First-principles data

the gas-phase ligand exchange RhH2F4 + AlH3 → RhH3F3 + AlH2F / r2SCAN-D4//ωB97X-D3(BJ) (remark: not checked against measurements; a species has a lower, rearranged form; a species is a high-lying quartet, not what would really form) / ΔHr(T = 298 K) -305.7 kJ mol⁻¹
lone Rh ad-atom on Au(111) / transition-state theory on RPBE with r2SCAN+rVV10's prefactor (remark: the same calculation in r2SCAN+rVV10 missed its lab check on barriers; functionals disagree on its spin; only a scale, as the barrier is under 3 kT) / single-path hopping rate in the most favorable direction at 250 °C 1.9e+11 s⁻¹ / single-path hopping rate in the most favorable direction at 400 °C 3.3e+11 s⁻¹
zinc-blende Si₀.₅Ge₀.₅ [F-43m], silver atom occupying a silicon lattice site, an ordered alloy, charge -1, spin 1, about C3v symmetry, nucleus: Ge with 4 Si at 2.40 to 2.41 Å, 6.05 Å from the atom with the most spin, mean of 6 alike / PBEsol on HSE06 geometries (remark: the ground state is unsure; the isotropic part lacks core polarization) / ⁷³Ge Fermi contact hyperfine interaction -5.26 MHz / anisotropic ⁷³Ge hyperfine coupling constant b (A∥ = a + 2b) -0.89 MHz
amorphous SiBCN with 8% H (modelled as Si28B24N54C8H10), reaction Si-C + CH3OH → Si-OCH3 + H-C of one molecule with one Si-C bond, at one 1.93 Å bond picked for a low transition state, with the attacked Si bonded to 3 N and 1 C, and the leaving C to 2 B and 2 Si at angles of 95°, 112° and 129° to the bond, in the product / r2SCAN+rVV10 (remark: the glass is a bond-switching model; other bonds change too) / Bader charge on Si at the site of attack 3.13 e / Bader charge of the leaving carbon -2.07 e / Bader charge of the molecule-derived O -1.41 e / net atomic charge of the transferred H from Bader analysis 0.12 e
amorphous mixed oxide of indium, gallium and zinc in the atomic proportions 2:1:1, O atom (neighbours Zn at 1.87 Å (which has 4 O), Ga at 1.93 Å (5 O), In at 2.11 Å (5 O); 2.56 Å from the defect) at interstitial H (charge -1; as H on metal; nearest metals In at 1.8 Å, In at 2.1 Å, In at 2.8 Å, Ga at 3.1 Å and In at 3.2 Å) / LAK ΔSCF on r2SCAN geometries (remark: not checked against measurements; a learned potential made the glass; usually not the lowest form at this charge; without the cell's charged background, about 0.2 eV higher per unit of positive charge) / O 1s chemical shift in binding energy, referenced to the average of all O sites in the defect-free film -0.45 eV
monoclinic hafnium dioxide [P2₁/c], silicon–hydrogen complex (Si_Hf–Hᵢ), net magnetization 0 μB (q = +1), 1 μB (q = 0) / DD-r2SCAN (remark: one charge is never the lowest (negative U); one vibration describes it poorly; from an extrapolated curve; such barriers missed their lab check, and real ones can be far lower) / ΔEb for electron capture, q = +1 (classical, from potential energy curves along the configuration coordinate) 0.18 eV / Eb (Marcus), electron capture, q = +1 0.13 eV
clean Mo(110), C atom (bonded to H and 2 C, and to Mo of the surface) of intact adsorbed RuCp2, surface concentration Γ = 0.89 nm⁻² / PBEsol ΔSCF on r2SCAN+rVV10 geometries (remark: its lab check passed, but had no case like this; partly dissociated, with a bond stretched by over 18%) / EB(C 1s) (EF = 0, calibrated to one experimental line) 284.03 eV
Nb/Ta(110), single adatom at a close-packed step / transition-state theory on PBEsol (remark: the same calculation in r2SCAN+rVV10 missed its lab check on barriers) / Γ_hop per path on the terrace at 25 °C 300000 s⁻¹ / Γ_hop per path on the terrace at 100 °C 7.1e+06 s⁻¹ / Γ_hop per path on the terrace at 250 °C 2.6e+08 s⁻¹ / Γ_hop per path on the terrace at 400 °C 1.9e+09 s⁻¹
zinc-blende ZnSe [F-43m], iridium atom occupying a zinc lattice site / HSE06 / q_min (lowest stable charge state) -1 e
RP-structured Ca₄Ti₃O₁₀, (001)-oriented film under 0% biaxial strain, space group P21/c, axes of the ideal Ruddlesden-Popper cell with a ≤ b / LDA (remark: the same calculation in r2SCAN+rVV10 missed its lab check; the Ruddlesden-Popper cell can't hold tilts that may lower it; r2SCAN+rVV10 missed a lab check of how strain shifts anatase's soft mode) / wavenumber of the soft transverse optical phonon polarised along a 93 cm^-1 / b-axis soft-mode frequency 93 cm^-1 / polar soft-mode frequency ωSM along c 234 cm^-1 / soft-mode fraction of the ionic dielectric constant along a 0.12 / relative contribution of the soft mode to the lattice dielectric constant along b 0.12 / fractional soft-mode contribution to ε_ion along c 0.27
the gas-phase silylation InCl3 + Si2Cl6 → In(SiCl3)Cl2 + SiCl4 / ωB97M-V//ωB97X-D3(BJ) (remark: not checked against measurements) / activation enthalpy at 298 K relative to the separated reactants on the singlet surface 131.8 kJ mol⁻¹
interstitial O near SiO₂ on the (0001) and (000-1) faces of 4H-SiC, 7.2 Å into 4H-SiC from interface 1, Si face (0001) of 4H-SiC against SiO₂, bonded to 1 C + 2 Si at charge +2 and to 4 Si at charge -2 / HSE06 (remark: one site in one model; one charge is only metastable; its depth differs with its charge; this method missed its lab check; includes rebonding) / vertical (+2 → +1) level relative to the valence band maximum of 4H-SiC 0.37 eV / reorganisation energy released in charge state +1 after vertical charge transition from +2 0.55 eV / ΔQ = (Σ mi ΔR_i²)^½ between charge states +2 and +1 10.0 amu^½ Å